Relaxed structures from a DFT study of a vacancy of Cd next to interstitial H in CdTe (F-43m)

They can include metastable forms, forms that only their symmetry keeps from distorting, and reference structures, such as a clean host or a free molecule. Many lattices were held, and may come from another functional. Learned potentials proposed many of the starting structures, and made any amorphous part.

A supercell with the defect (107 Cd, 1 H and 108 Te atoms, charge +1), relaxed in r2SCAN:
216
Lattice="0 0 19.6721 0 19.6724 0 -19.6724 0 0" pbc="T T T"
Cd -19.669 6.588 0.004
Cd -6.51 13.162 0.003
Cd -13.102 19.611 0.033
Cd -16.574 16.293 0.079
H -18.856 0.964 0.817
Te -0.981 17.956 1.007
Te -4.943 1.708 1.543
Te -11.486 1.625 1.636
Te -8.221 4.92 1.625
Te -1.688 4.955 1.6
Te -18.025 8.203 1.647
Te -11.437 8.209 1.634
Te -4.947 8.192 1.644
Te -14.707 11.426 1.629
Te -8.171 11.516 1.63
Te -11.48 14.753 1.634
Te -4.83 14.824 1.607
Te -14.804 17.972 1.601
Te -8.21 18.037 1.635
Te -14.725 4.954 1.65
Te -1.668 11.419 1.661
Te -17.976 14.484 1.696
Te -17.857 1.847 1.815
Cd -19.592 16.293 3.099
Cd -6.562 16.382 3.223
Cd -9.844 0 3.288
Cd -13.103 3.279 3.277
Cd -6.587 3.302 3.257
Cd -0.09 3.439 3.317
Cd -16.381 6.588 3.291
Cd -9.83 6.562 3.288
Cd -3.308 6.572 3.286
Cd -13.072 9.817 3.29
Cd -0.006 9.813 3.3
Cd -6.567 9.855 3.277
Cd -9.831 13.121 3.277
Cd -3.278 13.118 3.266
Cd -13.128 16.38 3.266
Cd -16.293 12.968 3.378
Cd -16.317 19.57 3.354
Cd -3.643 0.403 3.587
Te -1.614 14.806 4.841
Te -14.746 1.642 4.927
Te -8.189 1.635 4.911
Te -1.587 1.663 4.949
Te -11.471 4.914 4.919
Te -4.923 4.9 4.916
Te -18.022 4.954 4.947
Te -14.736 8.205 4.936
Te -8.19 8.201 4.92
Te -1.654 8.184 4.936
Te -11.459 11.482 4.925
Te -4.915 11.491 4.912
Te -14.737 14.741 4.935
Te -8.18 14.769 4.904
Te -18.071 17.972 4.868
Te -11.49 18.026 4.907
Te -4.922 18.006 4.919
Te -18.042 11.427 4.965
Cd -0.007 13.148 6.52
Cd -16.406 16.38 6.544
Cd -9.838 16.394 6.542
Cd -16.396 3.278 6.57
Cd -9.83 3.275 6.558
Cd -3.282 3.305 6.591
Cd -13.105 6.552 6.567
Cd -6.556 6.557 6.558
Cd -0.004 6.585 6.592
Cd -16.381 9.817 6.599
Cd -9.826 9.838 6.565
Cd -3.28 9.853 6.562
Cd -13.093 13.112 6.578
Cd -6.552 13.125 6.555
Cd -3.226 16.386 6.559
Cd -19.639 19.611 6.57
Cd -13.102 19.666 6.57
Cd -6.581 19.663 6.577
Te -18.037 1.625 8.186
Te -11.47 1.638 8.202
Te -4.919 1.631 8.194
Te -14.753 4.914 8.201
Te -8.196 4.916 8.196
Te -1.632 4.917 8.215
Te -18.037 8.209 8.235
Te -11.472 8.2 8.201
Te -4.919 8.202 8.19
Te -14.747 11.482 8.213
Te -8.192 11.489 8.194
Te -1.637 11.51 8.18
Te -18.038 14.753 8.192
Te -11.468 14.766 8.204
Te -4.902 14.772 8.181
Te -14.765 18.026 8.182
Te -8.202 18.021 8.204
Te -1.639 18.037 8.213
Cd -16.384 -0.001 9.828
Cd -9.828 0.005 9.845
Cd -0.012 3.247 9.844
Cd -13.114 3.275 9.842
Cd -6.564 3.277 9.837
Cd -16.384 6.562 9.842
Cd -9.836 6.558 9.837
Cd -3.292 6.563 9.835
Cd -13.107 9.838 9.846
Cd -6.562 9.84 9.83
Cd -0.006 9.884 9.847
Cd -16.395 13.121 9.842
Cd -9.833 13.121 9.839
Cd -3.277 13.13 9.839
Cd -13.13 16.393 9.834
Cd -6.539 16.396 9.843
Cd -0.004 16.376 9.841
Cd -3.288 0.007 9.856
Te -14.761 1.635 11.483
Te -8.186 1.631 11.486
Te -1.641 1.625 11.499
Te -18.047 4.92 11.451
Te -11.476 4.916 11.476
Te -4.922 4.915 11.47
Te -14.752 8.201 11.482
Te -8.2 8.201 11.472
Te -1.635 8.197 11.452
Te -18.042 11.517 11.501
Te -11.478 11.489 11.48
Te -4.924 11.485 11.462
Te -14.768 14.769 11.492
Te -8.2 14.767 11.472
Te -1.643 14.766 11.495
Te -18.037 18.037 11.462
Te -11.469 18.021 11.47
Te -4.906 18.028 11.493
Cd -6.538 0.001 13.134
Cd -16.415 3.302 13.085
Cd -9.836 3.276 13.109
Cd -3.293 3.281 13.122
Cd -13.114 6.557 13.116
Cd -6.566 6.554 13.106
Cd -0.009 6.556 13.103
Cd -9.842 9.84 13.11
Cd -3.291 9.82 13.078
Cd -16.395 9.855 13.105
Cd -13.117 13.125 13.12
Cd -6.57 13.118 13.103
Cd -16.45 16.382 13.111
Cd -9.829 16.396 13.132
Cd -0.027 19.609 13.124
Cd -13.095 19.663 13.092
Cd -19.67 13.162 13.162
Cd -3.257 16.412 13.154
Te -18.129 1.707 14.728
Te -14.756 4.901 14.749
Te -1.649 4.926 14.745
Te -18.029 8.193 14.725
Te -4.935 8.207 14.738
Te -1.633 11.437 14.714
Te -8.21 11.485 14.748
Te -4.93 14.752 14.742
Te -14.753 18.006 14.75
Te -11.478 1.631 14.753
Te -4.898 1.632 14.774
Te -8.202 4.915 14.75
Te -11.482 8.202 14.753
Te -14.76 11.491 14.757
Te -18.066 14.824 14.842
Te -11.491 14.772 14.769
Te -8.179 18.028 14.765
Te -1.639 18.033 14.831
Cd -16.086 0.403 16.028
Cd -3.366 12.996 16.307
Cd -9.816 0.007 16.384
Cd -13.081 3.305 16.39
Cd -6.55 3.281 16.379
Cd -16.386 6.573 16.365
Cd -9.838 6.562 16.38
Cd -3.303 6.562 16.37
Cd -6.595 9.82 16.381
Cd -0.008 9.807 16.372
Cd -13.11 9.854 16.392
Cd -16.406 13.119 16.394
Cd -9.832 13.13 16.395
Cd -13.114 16.385 16.445
Cd -6.518 16.412 16.415
Cd -3.189 0.131 16.483
Cd -0.16 3.254 16.489
Cd -0.109 16.349 16.545
Te -8.173 1.624 18.031
Te -11.457 4.917 18.04
Te -4.926 4.925 18.024
Te -18.072 4.955 17.983
Te -14.736 8.185 18.018
Te -8.22 8.197 18.037
Te -1.653 8.189 18.019
Te -18.011 11.42 18.004
Te -4.959 11.437 18.039
Te -11.491 11.51 18.035
Te -1.686 14.526 17.987
Te -8.177 14.766 18.029
Te -11.46 18.037 18.033
Te -4.841 18.033 18.033
Te -14.724 1.663 18.085
Te -14.831 14.806 18.058
Te -1.468 1.511 18.203
Te -18.666 17.956 18.692
Cd -3.181 3.254 19.512
Cd -16.356 3.44 19.582
Cd -3.127 16.349 19.564
Cd -6.548 19.609 19.645
Cd -9.829 3.247 19.66
Cd -13.08 6.585 19.668
Cd -6.569 6.556 19.663
Cd -16.373 9.813 19.665
Cd -3.301 9.807 19.664
Cd -9.825 9.883 19.666
Cd -0.005 12.984 19.667
Cd -13.152 13.148 19.665
Cd -9.831 16.376 19.668
